Computed values

[transition-state theory with Eckart tunneling on PBE0-D3(BJ)//ωB97X-D3(BJ)] the gas-phase protolysis Rh(CH2CHCH2)3 + HCOOH → Rh(CH2CHCH2)2(HCOO) + CH3CHCH2 (remark: the same calculation in ωB97M-V missed its lab check on rates; part of the path wasn't followed, so the barrier may be higher): log10 of the high-pressure-limit rate constant (cm³ molecule⁻¹ s⁻¹) at 100 °C = -21.9, log10 of the high-pressure-limit rate constant (cm³ molecule⁻¹ s⁻¹) at 200 °C = -20.6, log10 of the high-pressure-limit rate constant (cm³ molecule⁻¹ s⁻¹) at 300 °C = -19.6, log10 of the high-pressure-limit rate constant (cm³ molecule⁻¹ s⁻¹) at 400 °C = -18.9
[transition-state theory with Eckart tunneling on ωB97M-V//ωB97X-D3(BJ)] gas-phase addition reaction of MoO2Br2 with CH3OH giving MoO(CH3O)(OH)Br2 (remark: not checked against measurements; may be far slower at low pressure): log10 of the high-pressure-limit rate constant (cm³ molecule⁻¹ s⁻¹) at 100 °C = -24.2, log10 of the high-pressure-limit rate constant (cm³ molecule⁻¹ s⁻¹) at 200 °C = -22.3, log10 of the high-pressure-limit rate constant (cm³ molecule⁻¹ s⁻¹) at 300 °C = -20.9, log10 of the high-pressure-limit rate constant (cm³ molecule⁻¹ s⁻¹) at 400 °C = -19.9